First-principles data

Formula; Theory; Interface separation energy [J/m²]; Shortest interatomic distance across the interface [Å]; Contact potential across the interface [eV]
I4/mcm V5Si3(100) on P-6m2 WN(10-10); r2SCAN+rVV10; 4.14; 1.96; -1.24